Simulation summary

TiNbRe<sub>2</sub> (space group Fm-3m) by r2SCAN -> density ρ 13.65 g/cc, energy relative to competing phases -13 meV atom⁻¹, cohesive energy 6.99 eV/atom, D(E<sub>F</sub>) 0.49 per eV per atom